DFT results

When Ta2Ti3Si4 (space group P21/c, #14) is calculated with revTPSS (remark: doubtful: it includes the strain energy of another functional's geometry), the energy of formation is -0.84 eV per atom. We ran r2SCAN on Ag2CuGeSe4 (space group I-4, #82) and found that its energy of formation is -0.24 eV per atom. When RbAuF4 (space group P4/mmm, #123) is calculated with PBEsol, the energy of formation is -1.55 eV per atom. We ran r²SCAN+rVV10 on ordered Hg0.8Zn0.2Te (space group R-3m, #166) (remark: doubtful: it includes the strain energy of another functional's geometry) and found that its energy of formation is -0.08 eV per atom.